crystal & space group & system & theory & remark & result & lab value \\
\hline
LuSbI$_{6}$ & C2 & - & MACE-MPA-0+D3(BJ) (machine-learned potential) & - & ΔH$_{f}$ -1.22 eV per atom & - \\
Ag5SnSe6 & C2/m & (010) surface, 17.3 Å film & LDA & - & D(E) averaged from about 0.2 eV below to about 0.2 eV above E$_{F}$ 0.504 states/eV per atom & - \\
GaZnSr & P6$_{3}$/mmc & - & PBEsol & doubtful: it relaxed to a cell whose proportions differ from the given one's by over 8% & D(E) averaged from about 0.2 eV below to about 0.2 eV above E$_{F}$ 0.703 states/eV per atom; VRH shear modulus G 19.83 GPa; Hill-averaged Young's modulus 50.43 GPa; elastic stiffness c11 95.17 GPa; elastic stiffness c12 24.85 GPa; elastic stiffness c13 35.95 GPa & - \\
Ir$_{2}$Y$_{5}$Sb & I4/mcm & substitutional La on the Y site (3-fold site), 10% La doping & r2SCAN & - & cell length a 7.815 angstrom; cell parameter along the c axis 13.49 angstrom; mean distance between the dopant and its 3 nearest neighbours 2.961 angstrom; volume change per atom 1.526 % & - \\
B2 PdMn & Pm$\bar{3}$m & substitutional Na on the Pd site, substitution level 1/16 & GAM & - & D(E) averaged from about 0.4 eV below to about 0.4 eV above E$_{F}$ 0.562 states/eV per atom; total spin magnetic moment of the cell 0.000 Bohr magnetons; highest spin magnetic moment among all atomic sites 4.185 Bohr magnetons & - \\
HfZrS2Te2 & C2/m & - & rVV10 & - & D(E) averaged from about 0.2 eV below to about 0.2 eV above E$_{F}$ 0.152 states/eV per atom; VRH shear modulus G 19.41 GPa; Hill-averaged Young's modulus 47.99 GPa; Poisson's ratio (Voigt–Reuss–Hill average) 0.236 & - \\
FeVSb & P6$_{3}$/mmc & - & HSE12s & - & net magnetic moment μ 1.56 Bohr magnetons per atom & - \\
1T-tantalum disulfide & P$\bar{3}$m1 & - & r2SCAN+D3(BJ) & - & cell length a 3.363 angstrom; cell parameter along the c axis 5.924 angstrom & a = 3.36, c = 5.9 Å (1T, 298 K, powder X-ray diffraction) \\